r2SCAN+rVV10 gives rhombohedral Sn₂AuTe in R3̄m an electrons per atom (filled shells, Te 5s) of 1.8, a band centre from the Fermi level (filled shells, Te 5s) of -11.58 eV, an electrons per atom (filled shells, Te 5p) of 4.1 and a band centre from the Fermi level (filled shells, Te 5p) of -3.21 eV.
DFT-r2SCAN gives hexagonal Sn₂Zr₆P in P6̄2m an electrons per atom (filled shells, P 3p) of 3.7 and a band centre from the Fermi level (filled shells, P 3p) of -4.36 eV.
r2SCAN+rVV10 gives orthorhombic C₃H₁₀Cl₂N₂Pt in Pbcm an electrons per atom (filled shells, C 2p) of 2.9, a band centre from the valence band top (filled shells, C 2p) of -6.20 eV, an electrons per atom (filled shells, Cl 3p) of 5.5 and a band centre from the valence band top (filled shells, Cl 3p) of -3.42 eV.
r2SCAN+rVV10 gives BaGa4Se7 in Pc an electrons per atom (filled shells, Ba 5p) of 6.0, a band centre from the valence band top (filled shells, Ba 5p) of -12.92 eV, an electrons per atom (filled shells, Ga 4s) of 1.0, a band centre from the valence band top (filled shells, Ga 4s) of -6.92 eV, an electrons per atom (filled shells, Ga 4p) of 1.8 and an electrons per atom (filled shells, Se 4p) of 4.6.
r2SCAN+rVV10 gives monoclinic C₁₂H₈CdI₂N₂ in C2/c an electrons per atom (filled shells, C 2p) of 2.7, a band centre from the valence band top (filled shells, C 2p) of -5.27 eV, an electrons per atom (filled shells, I 5p) of 5.6 and a band centre from the valence band top (filled shells, I 5p) of -0.88 eV.
DFT-r2SCAN gives hexagonal ZnBaSiO₄ in P6₃ an electrons per atom (filled shells, Ba 5p) of 5.9, a band centre from the valence band top (filled shells, Ba 5p) of -10.40 eV, an electrons per atom (filled shells, Zn 3d) of 9.9, a band centre from the valence band top (filled shells, Zn 3d) of -3.93 eV, an electrons per atom (filled shells, Si 3p) of 0.9 and a band centre from the valence band top (filled shells, Si 3p) of -3.64 eV.
DFT-r2SCAN predicts that FeGe2 in I4/mcm has an electrons per atom (filled shells, Fe 3d) of 6.9, a band centre from the Fermi level (filled shells, Fe 3d) of -2.65 eV, an electrons per atom (filled shells, Ge 4s) of 1.5, a band centre from the Fermi level (filled shells, Ge 4s) of -8.62 eV, an electrons per atom (filled shells, Ge 4p) of 2.7 and a band centre from the Fermi level (filled shells, Ge 4p) of -4.32 eV.
r2SCAN+U gives triclinic Pu₃RhK₂O₁₂ in P1 an electrons per atom (filled shells, K 3p) of 6.0, a band centre from the valence band top (filled shells, K 3p) of -12.98 eV, an electrons per atom (filled shells, Rh 4d) of 7.0, a band centre from the valence band top (filled shells, Rh 4d) of -2.74 eV, an electrons per atom (filled shells, Pu 6d) of 1.5 and a band centre from the valence band top (filled shells, Pu 6d) of -4.27 eV.
r2SCAN+rVV10 predicts that tetragonal SnInCu₂Se₄ in I4̄2m has an electrons per atom (filled shells, Cu 3d) of 9.8, a band centre from the Fermi level (filled shells, Cu 3d) of -2.48 eV, an electrons per atom (filled shells, In 5s) of 1.1, a band centre from the Fermi level (filled shells, In 5s) of -7.14 eV, an electrons per atom (filled shells, In 5p) of 1.6 and an electrons per atom (filled shells, Sn 5s) of 1.7.
DFT-r2SCAN predicts that AgBiMo2O8 in I-4m2 has an electrons per atom (filled shells, Ag 4d) of 9.9, a band centre from the valence band top (filled shells, Ag 4d) of -1.02 eV, an electrons per atom (filled shells, Bi 6s) of 1.8, a band centre from the valence band top (filled shells, Bi 6s) of -8.91 eV, an electrons per atom (filled shells, Bi 6p) of 1.1 and a band centre from the valence band top (filled shells, Bi 6p) of -5.34 eV.
DFT-r2SCAN predicts that orthorhombic PtGdGe₂ in Immm has an electrons per atom (filled shells, Ge 4s) of 1.4, a band centre from the Fermi level (filled shells, Ge 4s) of -9.15 eV, an electrons per atom (filled shells, Ge 4p) of 2.8 and a band centre from the Fermi level (filled shells, Ge 4p) of -3.64 eV.
DFT-r2SCAN gives monoclinic Pd₂Ni₂Ti₂ZrAs₄ in Pm an electrons per atom (filled shells, Pd 4d) of 9.2, a band centre from the Fermi level (filled shells, Pd 4d) of -3.73 eV, an electrons per atom (filled shells, As 4s) of 1.6, a band centre from the Fermi level (filled shells, As 4s) of -12.15 eV, an electrons per atom (filled shells, As 4p) of 3.8 and a band centre from the Fermi level (filled shells, As 4p) of -4.31 eV.
r2SCAN+rVV10 predicts that (H3O)CF3SO3 in P21/c has an electrons per atom (filled shells, C 2p) of 1.6, a band centre from the valence band top (filled shells, C 2p) of -7.64 eV, an electrons per atom (filled shells, H 1s) of 0.4, a band centre from the valence band top (filled shells, H 1s) of -7.97 eV, an electrons per atom (filled shells, S 3p) of 1.7 and a band centre from the valence band top (filled shells, S 3p) of -6.28 eV.
DFT-r2SCAN predicts that rhombohedral Al₃Pd₄Ca in R3̄m has an electrons per atom (filled shells, Pd 4d) of 9.4, a band centre from the Fermi level (filled shells, Pd 4d) of -3.76 eV, an electrons per atom (filled shells, Al 3p) of 2.2 and a band centre from the Fermi level (filled shells, Al 3p) of -3.66 eV.
DFT-r2SCAN predicts that hexagonal Ga₂Co₃Y in P6/mmm has an electrons per atom (filled shells, Ga 4p) of 2.5 and a band centre from the Fermi level (filled shells, Ga 4p) of -3.62 eV.
r2SCAN+U gives CoSiF6 in R-3 an electrons per atom (filled shells, Co 3d) of 7.1, a band centre from the valence band top (filled shells, Co 3d) of -1.97 eV, an electrons per atom (filled shells, Si 3p) of 0.6, a band centre from the valence band top (filled shells, Si 3p) of -6.37 eV, an electrons per atom (filled shells, F 2p) of 5.7 and a band centre from the valence band top (filled shells, F 2p) of -4.10 eV.
r2SCAN+U predicts that orthorhombic VZnFrF₆ in Imma has an electrons per atom (filled shells, Zn 3d) of 10, a band centre from the valence band top (filled shells, Zn 3d) of -4.67 eV, an electrons per atom (filled shells, V 3d) of 2.9, a band centre from the valence band top (filled shells, V 3d) of -2.26 eV, an electrons per atom (filled shells, F 2p) of 5.7 and a band centre from the valence band top (filled shells, F 2p) of -4.72 eV.
r2SCAN+rVV10 predicts that monoclinic C₁₂H₁₀Cl₂HgN₄O₂ in P2/c has an electrons per atom (filled shells, N 2p) of 3.5, a band centre from the valence band top (filled shells, N 2p) of -4.93 eV, an electrons per atom (filled shells, H 1s) of 0.6, a band centre from the valence band top (filled shells, H 1s) of -6.22 eV, an electrons per atom (filled shells, Cl 3p) of 5.6 and a band centre from the valence band top (filled shells, Cl 3p) of -1.39 eV.
DFT-r2SCAN predicts that hexagonal ordered Ti₂Sn₀.₅Ge₀.₅N in P6̄m2 has an electrons per atom (filled shells, Ti 3d) of 2.8, a band centre from the Fermi level (filled shells, Ti 3d) of -2.79 eV, an electrons per atom (filled shells, Sn 5s) of 1.4, a band centre from the Fermi level (filled shells, Sn 5s) of -8.16 eV, an electrons per atom (filled shells, Sn 5p) of 2.9 and a band centre from the Fermi level (filled shells, Sn 5p) of -4.13 eV.
DFT-r2SCAN predicts that Ca2Ir4Ga3Al in P-4m2 has an electrons per atom (filled shells, Ir 5d) of 8.3, a band centre from the Fermi level (filled shells, Ir 5d) of -2.45 eV, an electrons per atom (filled shells, Ga 4s) of 1.2, a band centre from the Fermi level (filled shells, Ga 4s) of -7.08 eV, an electrons per atom (filled shells, Ga 4p) of 2.3 and a band centre from the Fermi level (filled shells, Ga 4p) of -3.39 eV.
DFT-r2SCAN predicts that La2Zn2Ga in C2/m has an electrons per atom (filled shells, Ga 4s) of 1.3, a band centre from the Fermi level (filled shells, Ga 4s) of -6.21 eV, an electrons per atom (filled shells, Ga 4p) of 2.7 and a band centre from the Fermi level (filled shells, Ga 4p) of -1.88 eV.
DFT-r2SCAN gives trigonal Cu₂YNdO₄ in P3̄m1 an electrons per atom (filled shells, O 2p) of 5.0 and a band centre from the valence band top (filled shells, O 2p) of -3.43 eV.
r2SCAN+U gives trigonal NpAgRbCl₆ in P3̄1c an electrons per atom (filled shells, Rb 4p) of 6.0, a band centre from the valence band top (filled shells, Rb 4p) of -9.56 eV, an electrons per atom (filled shells, Ag 4d) of 9.9, a band centre from the valence band top (filled shells, Ag 4d) of -1.45 eV, an electrons per atom (filled shells, Np 6d) of 2.1 and an electrons per atom (filled shells, Np 5f) of 3.8.
DFT-r2SCAN gives orthorhombic Ni₃CaBaGe₂ in Pmma an electrons per atom (filled shells, Ge 4p) of 3.6 and a band centre from the Fermi level (filled shells, Ge 4p) of -2.88 eV.